Task: estimate the r2SCAN result for Ca1 F5 Li2 Na1 (Pmm2).
Answer: volume per atom 12 A^3/atom

Task: estimate the r2SCAN+rVV10, from the optical spectrum result for Ba2 I1 Zn2 (R-3m).
Answer: plasma frequency ωp of the free electrons 2.82 eV